DFT results

GaP1−xSbx (x = 0.625)/GaAs heterojunction on GaAs(001)
functional: HSE06+SOC
CBO (GaAs − GaP0.375Sb0.625): -0.258 eV
theoretical E_g(GaAs): 1.30 eV

ZnxCd1−xSe (x = 0.1875)/Zn0.25Cd0.125Mg0.625Se heterojunction on InP(001)
functional: HSE06+SOC
CBO (Zn0.25Cd0.125Mg0.625Se − Zn0.1875Cd0.8125Se): 0.836 eV
VBO (Zn0.1875Cd0.8125Se − Zn0.25Cd0.125Mg0.625Se): 0.524 eV
theoretical E_g(Zn0.1875Cd0.8125Se): 1.46 eV
theoretical E_g(Zn0.25Cd0.125Mg0.625Se): 2.82 eV

In0.5Ga0.5As0.5P0.5/AlAs heterojunction on GaAs(001)
functional: HSE06+SOC
CBO (AlAs − In0.5Ga0.5As0.5P0.5): 0.212 eV
VBO (In0.5Ga0.5As0.5P0.5 − AlAs): 0.440 eV
theoretical E_g(In0.5Ga0.5As0.5P0.5): 1.32 eV
theoretical E_g(AlAs): 1.97 eV

CdTe/ZnxMg1−xTe (x = 0.25) heterojunction on Cd0.6875Mg0.3125Te(001)
functional: HSE06+SOC
CBO (Zn0.25Mg0.75Te − CdTe): 0.771 eV
VBO (CdTe − Zn0.25Mg0.75Te): 0.457 eV
theoretical E_g(CdTe): 1.26 eV
theoretical E_g(Zn0.25Mg0.75Te): 2.49 eV

KNbO3/PbSnO3 heterojunction on PbSnO3(001)
functional: a dielectric-dependent hybrid+SOC
remark: this method failed a lab check: barrier for electrons
CBO (PbSnO3 − KNbO3): 0.576 eV

β-Al0.25In0.5Ga1.25O3/β-AlInxGa1−xO3 (x = 0.5) heterojunction on β-Al0.5In0.5GaO3(010)
functional: a dielectric-dependent hybrid+SOC
CBO (β-AlIn0.5Ga0.5O3 − β-Al0.25In0.5Ga1.25O3): 0.354 eV
theoretical E_g(β-Al0.25In0.5Ga1.25O3): 4.56 eV
theoretical E_g(β-AlIn0.5Ga0.5O3): 5.07 eV

In0.25Ga0.75Sb/In0.125Al0.875As0.1875Sb0.8125 on GaSb(001)
functional: HSE06+SOC
CBO (In0.125Al0.875As0.1875Sb0.8125 − In0.25Ga0.75Sb): 0.537 eV
VBO (In0.25Ga0.75Sb − In0.125Al0.875As0.1875Sb0.8125): 0.549 eV
theoretical E_g(In0.25Ga0.75Sb): 0.400 eV
theoretical E_g(In0.125Al0.875As0.1875Sb0.8125): 1.49 eV

β-Ga2O3/β-AlInxGa1−xO3 (x = 0.25) heterojunction on β-Ga2O3(−201)
functional: a dielectric-dependent hybrid+SOC
CBO (β-AlIn0.25Ga0.75O3 − β-Ga2O3): 0.657 eV
theoretical E_g(β-Ga2O3): 5.05 eV
theoretical E_g(β-AlIn0.25Ga0.75O3): 5.75 eV

InxGa1−xAs (x = 0.5)/InxAl1−xP (x = 0.75) heterojunction on In0.375Ga0.625As(001)
functional: HSE06+SOC
CBO (In0.75Al0.25P − In0.5Ga0.5As): 0.596 eV
VBO (In0.5Ga0.5As − In0.75Al0.25P): 0.598 eV
theoretical E_g(In0.5Ga0.5As): 0.708 eV
theoretical E_g(In0.75Al0.25P): 1.90 eV

InxGa1−xN (x = 0.1875)/GaN heterojunction on In0.1875Ga0.8125N(0001)
functional: HSE06+SOC
CBO (GaN − In0.1875Ga0.8125N): 0.427 eV
theoretical E_g(In0.1875Ga0.8125N): 2.38 eV
theoretical E_g(GaN): 2.93 eV

In0.3125Ga0.6875As0.75P0.25/In0.4375Al0.4375Ga0.125P heterojunction on GaAs(001)
functional: HSE06+SOC
CBO (In0.4375Al0.4375Ga0.125P − In0.3125Ga0.6875As0.75P0.25): 0.297 eV
VBO (In0.3125Ga0.6875As0.75P0.25 − In0.4375Al0.4375Ga0.125P): 0.706 eV
theoretical E_g(In0.3125Ga0.6875As0.75P0.25): 1.16 eV
theoretical E_g(In0.4375Al0.4375Ga0.125P): 2.16 eV

AlAs1−xPx (x = 0.9375)/ZnS heterojunction on AlAs0.0625P0.9375(110)
functional: HSE06+SOC
remark: this method failed a lab check: barrier for electrons
CBO (ZnS − AlAs0.0625P0.9375): 0.289 eV